Computed values

Mn4MgO8 [No. 6] was studied in r²SCAN+U, where its mh at 4° to [100] equals 3.6 m_e, its hole effective mass along the b axis equals 4.8 m_e and its mh at 4° to the (001) plane normal equals 20 m_e.

MgTeO4 [No. 13] was studied in DFT (r2SCAN), where its mh at 22° to [100] equals 2.3 m_e, its hole effective mass along the b axis equals 7.4 m_e and its mh at 22° to the (001) plane normal equals 8.3 m_e.